| crystal | symmetry | case | theory | result |
|---|---|---|---|---|
| MoCrTaC$_3$ | P3m1 | -2% isotropic strain within the (0001) plane | PBE | volume per atom 10 Å³/atom |
| Ge9Si | R3m | +0.75% shear strain between [1-100] and [0001] | PBEsol | E$_{strain}$ 0.201 meV atom⁻¹; shear stress component 0.327 GPa |